{"formula": "trigonal TaSeCl", "sg": "P31m", "xc": "vdW-DF-cx", "energy of formation [eV/atom]": -0.99}
{"formula": "monoclinic Rb2SrHfO4", "sg": "P2/c", "xc": "DD-RSH-CAM with spin-orbit coupling", "theoretical band gap [eV]": 6.75}